Simulation summary

| Formula | Case | Functional | Remark | Electronic reaction energy [eV] | Reaction free energy with each gas at 1 bar (200 °C) [eV] | Reaction free energy with each gas at 1 bar (300 °C) [eV] | Reaction free energy with each gas at 1 bar (400 °C) [eV] |
|---|---|---|---|---|---|---|---|
| reaction Ir(EtCp)(cod)(g) + 81/2 O3(g) → Ir(s) + 15 CO2(g) + 81/2 O2(g) + 21/2 H2O(g) | cod: 1,5-cyclooctadiene | r2SCAN+rVV10//rev-vdW-DF2 | this method missed its lab check, putting depositions too far uphill | -156.11 | -172.70 | -176.30 | -179.80 |
| reaction 1/2 [RuCl2(CO)3]2(g) + 2 HI(g) → Ru(s) + 3 CO(g) + I2(g) + 2 HCl(g) | - | rev-vdW-DF2 | this method missed its lab check, putting depositions too far uphill | 3.18 | 0.62 | 0.12 | -0.37 |
| reaction Mo((CH3)3CN)2(N(CH3)2)2(g) + 6 (CH3)3CNH2(g) → Mo(s) + 12 CH3CH2CH3(g) + 5 N2(g) | - | RPBE//rev-vdW-DF2 | this method missed its lab check, putting depositions too far uphill | -5.67 | -13.82 | -15.35 | -16.85 |
| 1:2:2 reaction of gaseous Ni(PF3)4, SiHCl3 and H2 yielding one formula unit of solid NiSi2 plus 4 PF3(g) and 6 HCl(g) | - | rev-vdW-DF2 | this method missed its lab check, putting depositions too far uphill | 5.31 | 1.47 | 0.73 | 0.01 |
| reaction Rh(cod)Cp(g) + 26 HCOOH(g) → Rh(s) + 39 CO(g) + 43/2 H2(g) + 13 H2O(g) | cod: 1,5-cyclooctadiene | rev-vdW-DF2 | this method missed its lab check, putting depositions too far uphill | 42.23 | 3.93 | -2.68 | -9.31 |